amorphous SiO2 with 4.1 OH per nm², etch step (*O)2Si(OH)2 + HF(g) + H2O(g) → (*O)2SiF(OH) + H2O(g) + H2O(g) (HF replacing OH, with H2O as the proton's relay), at a site where one Si atom starts bonded to O at 1.60, O at 1.63, O at 1.64, O at 1.64 Å, 1.45 nm² cell | ωB97M-V//r2SCAN+rVV10 (remark: r2SCAN+rVV10 missed its lab check on barriers; one patch of a glass that a learned potential made; one site of one small amorphous model; the surface is metastable, as it has a lower form) | intrinsic activation energy (relative to the adsorbed reactant): 0.66 eV | TS energy relative to separated reactants: -0.62 eV | backward barrier from the adsorbed product state: 0.48 eV | overall barrier height with desorption, max(Ej − Ei) for state j after state i: 1.04 eV
otherwise H-terminated Si(001)-(2×1) with rebonded SB steps, reaction GeH3C4H9(g) → GeH2C4H9* + H* (dissociative adsorption) at two neighbouring rebonded atoms at a step's foot (bare Si and bare Si), 4.73 nm² simulation cell | rev-vdW-DF2//r2SCAN+rVV10 (remark: r2SCAN+rVV10 missed its lab check on barriers; the saddle may be that of another motion) | activation barrier from the adsorbed state: 0.14 eV | transition state energy with respect to the isolated reactants: -0.68 eV | reverse barrier height Eb,rev: 2.14 eV | max(Ej − Ei) over all states i and later states j of the reaction path: 0.14 eV